DFT results

We ran GGA-PBE on a (110)-oriented α′-CoFe surface (10.0 Å thick) and found that its magnetic moment is 2.26 Bohr magnetons per atom.